First-principles data

r²SCAN+rVV10 with independent particles and r²SCAN+rVV10's gap predicts that Tl2SBr6 in Fm-3m has a high-frequency dielectric constant ε∞ in the independent-particle approximation of 8.20 and a polarization anisotropy of the absorption onset of 0.00 eV. DD-r²SCANH with spin-orbit coupling predicts that CsY(CO3)2 in R-3m has a calculated Eg of 8.38 eV.